{"compound": "GaSb2Se", "space_group": "C2/m", "system": "started as P-1", "method": "DFT (PBEsol)", "minimum nearest-neighbour distance for Ga [Å]": 2.503}